Compound  Space group  System  Functional  Energy of a vacancy of the most electronegative element with the RPA's correction [eV]
magnesium orthovanadate  Cmce, orthorhombic  v_O⁰  r2SCAN with the RPA's correction  5.19
TaRu₇ intermetallic  P6̄m2, hexagonal  V_Ru⁰  r2SCAN with the RPA's correction  2.77